According to DFT-PBE, Ba2SrTi3O9 (P-3m1, trigonal) (remark: doubtful: the cell and its end members may not have kept one structure) has a ΔH_mix relative to BaTiO3 (Pm-3m) and SrTiO3 (Pm-3m) of 3.787 meV per atom.